{"compound": "tetragonal Ag15Nb2S20V3", "space_group": "No. 111", "method": "r2SCAN+rVV10", "bandgap pressure coefficient α_P [meV/GPa]": 37.1, "theoretical band-gap deformation potential dE_g/d ln V [eV]": -0.99, "modulus of hydrostatic compression [GPa]": 26.8}
{"compound": "cubic BiCs3Se3", "space_group": "No. 198", "method": "r2SCAN+rVV10", "bandgap pressure coefficient α_P [meV/GPa]": -1.6, "theoretical band-gap deformation potential dE_g/d ln V [eV]": 0.02, "theoretical logarithmic volume derivative of the minimum direct bandgap [eV]": 0.06, "modulus of hydrostatic compression [GPa]": 12.3}